electron-attachment-induced O₂CH loss from gas-phase SiF₃(O₂CH) giving SiF₃⁻ by ωB97M-V//ωB97X-D3(BJ) (remark: not checked against measurements) → minimum energy thermochemically required for the reaction at 0 K 2.96 eV
amorphous InGaZnO_x (In/Ga/Zn molar ratio 1/1/4), O atom (bonded to 1 In, 1 Ga and 1 Zn; to 1 In, 1 Ga and 2 Zn without the defect; 1.74 Å from the defect) at an O vacancy (charge +2; the missing O was bonded to 1 In, 1 Ga and 1 Zn; nearest metals Ga at 1.9 Å, In at 2.1 Å, Zn at 2.3 Å, Zn at 3.2 Å and Zn at 3.3 Å) by LAK on r2SCAN geometries (remark: such values missed their lab check; a learned potential made the glass; includes a lasting rearrangement of the glass) → electric quadrupole coupling constant C_Q of the O-17 nucleus 4.50 MHz
the gas-phase reaction WOCl4(NH2Me) → WOCl4 + MeNH2 by ωB97M(2)//PBE0-D3(BJ) (remark: this method missed its lab check) → enthalpy of bond dissociation at 298 K 111.2 kJ/mol
Fe_Mo defect in a free-standing 2H-MoTe₂ monolayer by HSE (remark: the spin is unsure; may be a broken-symmetry spin state; such sites, shapes and spins missed their lab check) → total magnetic moment (spin only) in charge state 0 2 μ_B, total magnetic moment (spin only) in charge state -2 2 μ_B
dehydrated amorphous SiO₂ surface exposing strained silicon atoms and bearing 1.4 free OH groups per square nanometer, C atom (bonded to N and 2 C; C-N 1.37 Å, C-C 1.39 to 1.40 Å) of intact adsorbed benzotriazole, areal coverage of 0.69 per square nanometer by PBEsol ΔSCF on r2SCAN+rVV10 geometries (remark: its lab check passed, but had no case like this; one small patch, and a learned potential made the glass; the surface is metastable, as it has a lower form) → binding energy Eb of the carbon 1s level with respect to the vacuum level of the surface without adsorbates (calibrated to one measured line) 293.14 eV
oxygen adatom on the (111) face of iridium with a pre-existing adlayer of 3.1 2,4-pentanedionate ligands per nm², 1.61 nm² cell, acac: acetylacetonate by optB88-vdW//rev-vdW-DF2 (remark: the same calculation in rev-vdW-DF2 missed its lab check on clean surfaces; the layer rearranges into a lower form than its reference; the search may have missed a lower arrangement of the layer) → formation energy referenced to gas-phase H₂O and H₂ 0.53 eV
cubic silicon (Fd3̄m, #227), interstitial hydrogen atom at an extrinsic-type stacking fault lying in the (111) plane, net charge +1, measured from its minimum-energy position in the bulk by PBEsol on rescaled r2SCAN geometries (VASP) (remark: not checked against measurements) → E_seg (1.6 Å from the fault midplane, coordinated by 2 Si) 0.003 eV, E_seg (3.1 Å from the fault midplane, coordinated by 2 Si) -0.051 eV
a-Ga-Zn-O (cation ratio Ga:Zn = 5:1), O atom (neighbours Ga at 1.83 Å (which has 4 O), Ga at 1.88 Å (3 O), Zn at 2.09 Å (4 O); 2.89 Å from the defect) at an O vacancy (charge +1; the missing O was bonded to 3 Ga; nearest metals Ga at 1.6 Å, Ga at 2.3 Å, Ga at 2.5 Å, Ga at 2.9 Å and Ga at 3.3 Å) by HSE06 on r2SCAN geometries (remark: not checked against measurements; a learned potential made the glass; it may ionize in a larger cell; this form is never the stable one in HSE06) → isotropic component of the ¹⁷O hyperfine tensor -67.5 MHz, ¹⁷O hyperfine tensor eigenvalue closest to zero -56.2 MHz, principal ¹⁷O HFCC (middle in magnitude) -56.8 MHz, oxygen-17 principal hyperfine parameter A of largest magnitude -89.6 MHz
FCC Cu(111)/HCP Ru(0001) heterointerface containing fluorine at an areal density of 6.8 atoms/nm², stacking from bottom to top, 13:12 coincidence cell, strain ≤ 1.4%, close-packed rows rotated by 16° from one crystal to the next by RPBE (remark: the same calculation in r2SCAN missed its lab check; an idealized interface; the parted faces rebuild; a lower structure may exist) → W_sep,min 0.66 J/m²
w-AlN with 8.33% B on the cation sublattice, ordered as complete columns parallel to c, unstressed, Al₄₄B₄N₄₈ simulation cell, collective (uniform) polarization switching through a layered hexagonal intermediate structure by r²SCAN (remark: not checked against measurements) → ferroelectric switching energy barrier 328.3 meV per formula unit, reaction energy of polarization switching, E_final − E_initial, without dopant rearrangement 0.0 meV per formula unit
amorphous InGaZnO_x (In/Ga/Zn molar ratio 4/1/1), O atom (bonded to 3 In and 1 Zn; 2.84 Å from the defect) at an O vacancy (charge +2; the missing O was bonded to 4 In; nearest metals In at 2.3 Å, In at 2.3 Å, In at 2.5 Å, In at 2.6 Å and Ga at 3.7 Å) by HSE06 on r2SCAN geometries (remark: such values missed their lab check; a learned potential made the glass) → electric quadrupole coupling constant C_Q of the O-17 nucleus 2.12 MHz
amorphous GaF3, reaction Ga* + F* + SiCl4(g) → GaCl* + SiFCl3(g) at a top Ga atom (originally bonded to 5 F), 1.39 nm² cell by ωB97M-V//r2SCAN+rVV10 (remark: not checked against measurements; one site of one small amorphous model) → ΔE of ligand uptake -0.92 eV
a-Si₃N₄ with 4.3 NH₂/nm² and 4.3 NH/nm², Mo(CO)6 adsorbed on a full inhibitor layer of butyltrihydroxysilane (bound by Si(nBu)(OH)3 + NH2* → SiC4H11O3* + NH3; 3.4 per nm²), surface cell area 1.16 nm² by transition-state theory on rev-vdW-DF2//r2SCAN+rVV10 (remark: not checked against measurements; one patch of a glass that a learned potential made; the slab has a lower form; with estimated vibrations) → log10 of the molecular desorption rate constant in s⁻¹ at 150 °C 12.7
amorphous InGaZnO_x (In/Ga/Zn molar ratio 3/1/2), Ga atom (bonded to 4 O; 3.81 Å from the defect) at an O vacancy holding one H (charge -1; as H on metal; the missing O was bonded to 4 In; nearest metals In at 1.9 Å, In at 2.0 Å, In at 2.3 Å, In at 2.3 Å and Ga at 3.5 Å) by r²SCAN (remark: not checked against measurements; a learned potential made the glass; metals trap two of the electrons, and in HSE06 such forms are almost never as stable as charge +1; without the cell's charged background, about 0.2 eV higher per unit of positive charge; with the core hole its sign may differ) → initial-state Ga 1s core-level shift (CLS) from the mean Ga binding energy in the defect-free film 0.18 eV, defect-induced initial-state shift in the Ga 1s binding energy of the same atom -0.08 eV
OsAl (Pm-3m), averaged over orientations, single crystal with fully diffuse surfaces by PBEsol + a Boltzmann size-effect model (remark: not checked against measurements; its bulk resistivity comes from a calculation that missed its lab check) → square-wire resistivity at 295 K and 5 nm linewidth 17.4 μΩ-cm, square-wire resistivity at 295 K and 10 nm linewidth 11.7 μΩ-cm, square-wire resistivity at 295 K and 20 nm linewidth 8.78 μΩ-cm, square-wire resistivity at 295 K and 50 nm linewidth 7.14 μΩ-cm
F-43m InAs host with sulfur incorporated at 1.56% of the arsenic lattice positions (2.8×10²⁰ cm⁻³), neutral dopant superlattice, r2SCAN+rVV10 cell parameters of the undoped host by r²SCAN (remark: the same calculation in HSE06 missed its lab check) → [m_opt(SOC) − m_opt(no SOC)]/m_opt(no SOC) for the rigid-band pristine host with the same number of electrons 0.0 %
a shorted capacitor of tetragonal (P4mm) PbTiO3 (001) between RuO2-ended SrRuO3(001) electrodes, 9 cation planes thick, ending in PbO, cubic perovskite SrRuO3 strained to fit the film, abrupt single-domain model by PBEsol on r2SCAN+rVV10 geometries (remark: not checked against measurements; the film is so thin that its interfaces distort its middle; a band edge may be pinned at the Fermi level) → internal electric field along the film normal (positive along the polarization) -3.5 MV/cm
Σ17 (334)[1-10] symmetric tilt grain boundary in bcc Ta by r²SCAN (remark: may include another fault beside the boundary; a lower structure may exist) → smallest distance between two Ta atoms 2.52 Å
clean CoSi₂(111) with the surface stacking sequence Si/Co/Si, N atom (in N2; bonded to N, and to Co of the surface) of reacted N2O (split into N2 (on Co) and O (on Si)), areal coverage of 0.91 per square nanometer by r2SCAN+rVV10 (remark: other products may be lower) → length of the N–N bond 1.11 Å, d(N–Co_surf) 1.80 Å, vertical position with respect to the top non-H surface atom prior to adsorption 2.5 Å
ZnInGaO4 (R3m), interstitial Mn by r²SCAN (remark: a lower state may be missing; the guest may have taken a host atom's site) → unpaired-spin count for q = +4 3, unpaired-spin count for q = +3 4, Mn local moment for q = +4 (PAW sphere) 2.78 μ_B, Mn local moment for q = +3 (PAW sphere) 3.63 μ_B
initially bare wurtzite ZnO(10-10), after adsorbing 8.9 HF per nm², removal of one surface atom as ZnF2(g), 1.34 nm² cell by HSE06//r2SCAN+rVV10 (remark: not checked against measurements; a rebuilt layer, which a real surface needn't reach; an upper bound) → lowest-energy removal cost among the sites examined, any ligands taken off the surface 2.59 eV
wurtzite aluminum nitride (P6₃mc, #186), pair made of an Al-site vacancy and interstitial H, energetically preferred configuration in each charge state by HSE (remark: not checked against measurements) → formation enthalpy change ΔHf of the defect (q = -2, EF = E_VBM) at -1.5% hydrostatic volumetric strain 82 meV, formation enthalpy change ΔHf of the defect (q = -2, EF = E_VBM) at +1.5% hydrostatic volumetric strain -96 meV, formation energy at -2% (001) biaxial strain relative to the unstrained crystal, charge state -2, Fermi level at the valence band maximum 522 meV, formation energy at +2% (001) biaxial strain relative to the unstrained crystal, charge state -2, Fermi level at the valence band maximum -683 meV, change in defect formation energy at -1% strain under uniaxial stress along [100] for charge state -2, most favorable orientation, Fermi level at the VBM 105 meV, change in defect formation energy at +1% strain under uniaxial stress along [100] for charge state -2, most favorable orientation, Fermi level at the VBM -127 meV
ZnTe (F-43m), F on Te's site by r2SCAN+rVV10 → distance between F and its nearest neighbor Zn in the +1 charge state 2.00 Å, distance of the F atom from the lattice site, charge +1 0.85 Å
HfO₂ in space group Pca2₁ (No. 29), coherent with the (101) plane of the polar phase at +2% biaxial strain, in its own most stable orientation by LDA (remark: not checked against measurements) → minimum pseudocubic lattice parameter 5.008 Å, intermediate pseudocubic lattice parameter 5.077 Å, length of the longest pseudocubic cell edge 5.189 Å